{"formula": "PdAg₄Au₂", "sg": "Cmmm, No. 65", "xc": "DFT-r2SCAN", "mean Bader charge (Pd) [e]": -0.20, "mean Bader charge (Ag) [e]": 0.14, "mean Bader charge (Au) [e]": -0.18}
{"formula": "CsLa₂CuTeS₃", "sg": "Cmcm, No. 63", "xc": "r2SCAN+rVV10", "mean Bader charge (Cs) [e]": 0.80, "mean Bader charge (La) [e]": 1.84, "mean Bader charge (Cu) [e]": 0.46, "mean Bader charge (Te) [e]": -1.25, "mean Bader charge (S) [e]": -1.23}
{"formula": "Mo₂CrFe₃", "sg": "R3̄m, No. 166", "xc": "DFT-r2SCAN", "mean Bader charge (Mo) [e]": 0.25, "mean Bader charge (Cr) [e]": 0.28, "mean Bader charge (Fe) [e]": -0.26}
{"formula": "Sc₃MgC", "sg": "C2/m, No. 12", "xc": "DFT-r2SCAN", "mean Bader charge (Sc) [e]": 1.09, "mean Bader charge (Mg) [e]": -0.80, "mean Bader charge (C) [e]": -2.48}
{"formula": "Ga₈As₇N", "sg": "F4̄3m, No. 216", "xc": "DFT-r2SCAN", "mean Bader charge (Ga) [e]": 0.86, "mean Bader charge (As) [e]": -0.77, "mean Bader charge (N) [e]": -1.44}
{"formula": "BaCa2F", "sg": "Fd-3m", "xc": "r2SCAN+rVV10", "mean Bader charge (Ba) [e]": 0.81, "mean Bader charge (Ca) [e]": 0.10, "mean Bader charge (F) [e]": -1.00}
{"formula": "BaCO3", "sg": "R3m", "xc": "DFT-r2SCAN", "mean Bader charge (Ba) [e]": 1.68, "mean Bader charge (C) [e]": 2.33, "mean Bader charge (O) [e]": -1.34}
{"formula": "LaO(OH)", "sg": "P2₁/m, No. 11", "xc": "DFT-r2SCAN", "mean Bader charge (La) [e]": 2.16, "mean Bader charge (O) [e]": -1.35, "mean Bader charge (H) [e]": 0.54}